Formula  Symmetry  Case  Theory  Remark  E<sub>vac</sub> − E<sub>F</sub> [eV]
W<sub>2</sub>Mo  Fmmm  (001) face, 20.2 Å thick  PBE  -  4.78
NiCuAl2  P4/mmm  (110) surface, 6.2 Å film  LDA  -  4.71
NiCuAl  I4mm  (100) face, 4.4 Å thick  PBEsol  -  4.50
GeSb<sub>2</sub>Se<sub>4</sub>  -  neutral Ge on the Sb site (Ge<sub>Sb</sub>) (site 2 of 2) in a sheet, supercell size: 28 atoms  vdW-DF2  doubtful  5.42
PdAuSn<sub>2</sub>  -  (10-10) slab, ~15 Å thick, outermost Sn replaced by In  PBE  -  3.91
rhombohedral CrZnTe₂  #166  (112̄0) slab, film thickness 5.9 Å  LDA  not the ground state  4.62
HfZr<sub>2</sub>N<sub>3</sub>  Immm  (010) face, 9.1 Å thick  r2SCAN  -  1.94
HfTiSi2  Pmn21  (100) surface, 7.4 Å film  vdW-DF-cx  -  3.60
PdNi  C2/m  (100) face, 17.1 Å thick  PBEsol  -  5.18
cubic nickel diphosphide  Pa-3  (001) face, 8.1 Å thick  PBEsol  -  4.98
BaCa<sub>5</sub>  C2/m  (100) face, 9.8 Å thick  r2SCAN  -  2.83
AgFeAs  P4/nmm  (001) face, 18.0 Å thick  r2SCAN  doubtful  3.50